Simulation summary

## X2 oxyorthosilicate-type Y₂SiO₅(1̄11) covered by Pt(111)
r2SCAN+rVV10 with HSE06 band edges results
n-type barrier height: 3.90 eV

## Fm-3m Ir(110) on Pmc21 AlInN2(100) [wurtzite (11-20)]
r2SCAN+rVV10 with HSE06 band edges results
remark: this method failed a lab check: a barrier's change between two metals on one substrate
n-type barrier height: 0.569 eV
p-type barrier height: 1.95 eV

## Bi₂Sn₂O₇(110) with an Au(111) overlayer
r2SCAN+rVV10 with HSE06 band edges results
remark: this method failed a lab check: a barrier's change between two metals on one substrate
n-type barrier height: 1.11 eV
p-type barrier height: 2.40 eV

## Fm-3m Pt(111) on R-3m NaTlO2(10-14)
r2SCAN+rVV10 with HSE06 band edges results
remark: this method failed a lab check: a barrier's change between two metals on one substrate
n-type barrier height: -0.219 eV
p-type barrier height: 2.05 eV

## Cmcm NiB(111) on P63mc AlN(10-10)
r2SCAN+rVV10 with HSE06 band edges results
remark: this method failed a lab check: a barrier's change between two metals on one substrate
n-type barrier height: 2.87 eV
p-type barrier height: 2.77 eV

## GaSb(111)B with a NdGa₂(0001) overlayer, coincidence cell 4
r2SCAN+rVV10 with HSE06 band edges results
remark: this method failed a lab check: a barrier's change between two metals on one substrate; 4f levels left out
n-type barrier height: 0.675 eV
p-type barrier height: -0.0602 eV

## Im-3m Cr(111) on R-3c Al2O3(0001)
r2SCAN+rVV10 with HSE06 band edges results
remark: this method failed a lab check: a barrier's change between two metals on one substrate
n-type barrier height: 3.11 eV
p-type barrier height: 5.08 eV

## BaSnO₃(100) with a TiAl(001) overlayer, coincidence cell 3
r2SCAN+rVV10 with HSE06 band edges results
remark: this method failed a lab check: a barrier's change between two metals on one substrate
n-type barrier height: -0.920 eV
p-type barrier height: 3.50 eV

## Sc₂O₂S(0001) with a Ti(0001) overlayer
r2SCAN+rVV10 with HSE06 band edges results
remark: this method failed a lab check: a barrier's change between two metals on one substrate
n-type barrier height: 0.418 eV
p-type barrier height: 2.83 eV

## SrF₂(111) with an Y₃Ge₄(001) overlayer
r2SCAN+rVV10 with HSE06 band edges results
remark: this method failed a lab check: a barrier's change between two metals on one substrate
n-type barrier height: 1.67 eV
p-type barrier height: 7.40 eV

## cubic ZnS(110) with a Tm(101̄0) overlayer, coincidence cell 2
r2SCAN+rVV10 with HSE06 band edges results
remark: this method failed a lab check: a barrier's change between two metals on one substrate; 4f levels left out
n-type barrier height: 1.10 eV
p-type barrier height: 2.30 eV

## BaTiF₆(112̄0) with a Pb(100) overlayer
r2SCAN+rVV10 with HSE06 band edges results
remark: this method failed a lab check: a barrier's change between two metals on one substrate
n-type barrier height: 0.600 eV
p-type barrier height: 6.04 eV

## CaCl₂(010) with an Al(111) overlayer
r2SCAN+rVV10 with HSE06 band edges results
remark: this method failed a lab check: a barrier's change between two metals on one substrate
n-type barrier height: 2.83 eV
p-type barrier height: 4.22 eV

## Pm-3m BaNbO3(111) on R-3c GaF3(0001), fit 2
r2SCAN+rVV10 with HSE06 band edges results
remark: this method failed a lab check: a barrier's change between two metals on one substrate
n-type barrier height: 1.02 eV
p-type barrier height: 6.74 eV

## film of Y on BeTe(110)
r2SCAN with HSE06 band edges results
remark: this method failed a lab check: a barrier's change between two contacts on one III–V crystal; this method failed a lab check: a barrier's change between two nitrides or other such compounds on Si or Ge
n-type barrier height: 0.944 eV
p-type barrier height: 1.46 eV

## zircon-type ScPO₄(100) covered by Tl(0001)
r2SCAN+rVV10 with HSE06 band edges results
n-type barrier height: 1.49 eV

## Fm-3m Au(111) on P63/mmc MgMoN2(0001)
r2SCAN+rVV10 with HSE06 band edges results
remark: this method failed a lab check: a barrier's change between two metals on one substrate
n-type barrier height: 1.55 eV
p-type barrier height: -0.271 eV

## ML MoSSe (Se side down) supported on Ti(101̄1)
r2SCAN+rVV10 with HSE06 band edges results
remark: the sheet didn't stay whole; this method failed a lab check: a barrier's change between two contacts, against spectra
n-type barrier height: 0.937 eV
p-type barrier height: 1.01 eV

## Na₂Te(110) with a RuAl(110) overlayer
r2SCAN+rVV10 with HSE06 band edges results
remark: this method failed a lab check: a barrier's change between two metals on one substrate
n-type barrier height: 0.598 eV
p-type barrier height: 2.12 eV

## ML ZrSe₂ supported on Nb₂CS₂
r2SCAN+rVV10 with HSE06 band edges results
remark: this method failed a lab check: a barrier's change between two contacts, against spectra
n-type barrier height: 0.732 eV
p-type barrier height: 0.310 eV

## CuInTe₂(001) with an AuSn(101̄1) overlayer
r2SCAN+rVV10 with HSE06 band edges results
remark: this method failed a lab check: a barrier's change between two metals on one substrate
n-type barrier height: 0.715 eV
p-type barrier height: 0.116 eV

## cubic ZnS(111)B with a PtIn₂(111) overlayer, coincidence cell 4
r2SCAN+rVV10 with HSE06 band edges results
remark: this method failed a lab check: a barrier's change between two metals on one substrate
n-type barrier height: 1.70 eV
p-type barrier height: 1.70 eV

## NaHF₂(011̄2) with an Al(110) overlayer
r2SCAN+rVV10 with HSE06 band edges results
remark: this method failed a lab check: a barrier's change between two metals on one substrate
n-type barrier height: 2.15 eV
p-type barrier height: 7.26 eV

## NaCl(100) with a ScAl₃(100) overlayer
r2SCAN+rVV10 with HSE06 band edges results
remark: this method failed a lab check: a barrier's change between two metals on one substrate
n-type barrier height: 0.958 eV
p-type barrier height: 5.73 eV

## AlN(112̄0) with a Sc₂C(101̄0) overlayer, coincidence cell 2
r2SCAN+rVV10 with HSE06 band edges results
remark: this method failed a lab check: a barrier's change between two metals on one substrate
n-type barrier height: 2.32 eV
p-type barrier height: 3.32 eV

## monolayer PtTe2 on Co(10-10)
r2SCAN+rVV10 with HSE06 band edges results
remark: this method failed a lab check: a barrier's change between two contacts, against spectra
n-type barrier height: 0.928 eV
p-type barrier height: -0.277 eV

## ML PdSe₂ supported on TiSe₂
r2SCAN+rVV10 with HSE06 band edges results
remark: this method failed a lab check: a barrier's change between two contacts, against spectra
n-type barrier height: 1.59 eV
p-type barrier height: 0.652 eV

## film of AuGa₂ on BP(001)
r2SCAN with HSE06 band edges results
remark: this method failed a lab check: a barrier's change between two contacts on one III–V crystal; this method failed a lab check: a barrier's change between two nitrides or other such compounds on Si or Ge
n-type barrier height: 0.905 eV
p-type barrier height: 1.04 eV

## RbAlF₄(001) with a Mo₅Ge₃(100) overlayer
r2SCAN+rVV10 with HSE06 band edges results
remark: this method failed a lab check: a barrier's change between two metals on one substrate
n-type barrier height: 3.97 eV
p-type barrier height: 5.69 eV

## Ge(111) with an Os(0001) overlayer, coincidence cell 3
r2SCAN+rVV10 with HSE06 band edges results
remark: this method failed a lab check: a barrier's change between two metals on one substrate
n-type barrier height: 0.786 eV
p-type barrier height: -0.115 eV
lab value: Os on Ge: Schottky barrier for electrons = 0.4 eV (300 K, n-type)

## fluorite-type CaF₂(110) covered by Y(0001)
r2SCAN+rVV10 with HSE06 band edges results
n-type barrier height: 2.30 eV

## R3m NiS(10-11) on P63mc BeO(11-20)
r2SCAN+rVV10 with HSE06 band edges results
remark: this method failed a lab check: a barrier's change between two metals on one substrate
n-type barrier height: 6.14 eV
p-type barrier height: 3.45 eV